[DFT-r2SCAN] Al3Ga4Sr2Zn in P-4m2, #115: ρλ along the worst axis = 63.1 ×10⁻¹⁶ Ω m²
[DFT-r2SCAN] Mg2Zn6Zr in P6/mmm, #191: ρλ along the worst axis = 13.9 ×10⁻¹⁶ Ω m²
[DFT-r2SCAN] Sr2MnPt7P3 in I-4m2: ρλ along the worst axis = 149 ×10⁻¹⁶ Ω m², spin polarization of the current = 31 %
[DFT-r2SCAN] CuNbPd in I4mm, #107: ρλ along the worst axis = 9.78 ×10⁻¹⁶ Ω m²
[DFT-r2SCAN] Sc2AgAl9 in P4/mmm: ρλ along the worst axis = 21.7 ×10⁻¹⁶ Ω m²
[DFT-r2SCAN] Ni3P4PdY2 in P-4m2, #115: ρλ along the worst axis = 37.6 ×10⁻¹⁶ Ω m²
[DFT-r2SCAN] IrScZn2 in I4/mmm, #139: ρλ along the worst axis = 17.8 ×10⁻¹⁶ Ω m²
[DFT-r2SCAN] WNi4P16 in C2/c: ρλ along the worst axis = 54.8 ×10⁻¹⁶ Ω m²
[DFT-r2SCAN] TaGa2Al in I4/mmm: ρλ along the worst axis = 73.1 ×10⁻¹⁶ Ω m²
[DFT-r2SCAN] AlCuHf in P-62m, #189: ρλ along the worst axis = 35.4 ×10⁻¹⁶ Ω m²
[r2SCAN+rVV10] As2La4SSb in Imma, #74: ρλ along the worst axis = 31.4 ×10⁻¹⁶ Ω m²
[DFT-r2SCAN] NbIrZn2 in Pmmn: ρλ along the worst axis = 31.2 ×10⁻¹⁶ Ω m²
[DFT-r2SCAN] AlPd5Zn2 in I4/mmm, #139: ρλ along the worst axis = 15.6 ×10⁻¹⁶ Ω m²
[DFT-r2SCAN] CoLaMgY2 in P4/mmm, #123: ρλ along the worst axis = 15.6 ×10⁻¹⁶ Ω m², spin polarization of the current = 8 %
[DFT-r2SCAN] AuMgPt2 in P4/mmm, #123: ρλ along the worst axis = 10.7 ×10⁻¹⁶ Ω m²
[r2SCAN+rVV10] S3SnTa in Pnma, #62: ρλ along the worst axis = 154 ×10⁻¹⁶ Ω m²